DFT results

Within dielectric-dependent range-separated hybrid r2SCAN, free-standing 2H-WSe2 monolayer with an adsorbed Se atom is found to have a thermodynamically stable charge state with the Fermi level at mid-gap of 0.00 e, a q_max (stable charge states) of 0.00 e and a q_min (stable charge states) of -1 e. interstitial N inside the layer in free-standing monolayer 2H-MoS2 was studied in dielectric-dependent range-separated hybrid r2SCAN, where its thermodynamically stable charge state with the Fermi level at mid-gap equals 0.00 e, its q_max (stable charge states) equals 1 e and its q_min (stable charge states) equals -1 e. substitutional Fe on the S site in freestanding 2H-WS2 monolayer was studied in HSE06, where its thermodynamically stable charge state with the Fermi level at mid-gap equals 0.00 e, its q_max (stable charge states) equals 1 e and its q_min (stable charge states) equals -1 e. vanadium on Hf's site beside a vacancy of S in free-standing monolayer 1T-HfS2 was studied in dielectric-dependent range-separated hybrid r2SCAN, where its thermodynamically stable charge state with the Fermi level at mid-gap equals 1 e, its q_max (stable charge states) equals 2 e and its q_min (stable charge states) equals 0.00 e. Pt on Mo's site in free-standing monolayer 2H-MoTe2 was studied in rev-vdW-DF2, where its thermodynamically stable charge state with the Fermi level at mid-gap equals 0.00 e. an adatom of Ti on free-standing monolayer 2H-MoSe2 was studied in dielectric-dependent range-separated hybrid r2SCAN, where its thermodynamically stable charge state with the Fermi level at mid-gap equals 0.00 e, its q_max (stable charge states) equals 2 e and its q_min (stable charge states) equals 0.00 e. Within dielectric-dependent range-separated hybrid r2SCAN, Sn-substitutional B in freestanding ML 1T-SnS2 (remark: a further charge may be stable) is found to have a thermodynamically stable charge state with the Fermi level at mid-gap of 1 e, a q_max (stable charge states) of 2 e and a q_min (stable charge states) of -1 e. Pd on S's site in free-standing monolayer PdS2 (pentagonal) was studied in r2SCAN+rVV10, where its thermodynamically stable charge state with the Fermi level at mid-gap equals 0.00 e. Within dielectric-dependent range-separated hybrid r2SCAN, a vacancy of P beside a vacancy of P in the same plane in free-standing monolayer phosphorene is found to have a thermodynamically stable charge state with the Fermi level at mid-gap of 0.00 e, a q_max (stable charge states) of 0.00 e and a q_min (stable charge states) of -1 e. O_Se in free-standing puckered monolayer SnSe was studied in r2SCAN+rVV10, where its thermodynamically stable charge state with the Fermi level at mid-gap equals 0.00 e. Within HSE06, free-standing 2H-WTe2 monolayer with an adsorbed Au atom (remark: a further charge may be stable) is found to have a thermodynamically stable charge state with the Fermi level at mid-gap of 0.00 e, a q_max (stable charge states) of 1 e and a q_min (stable charge states) of -1 e.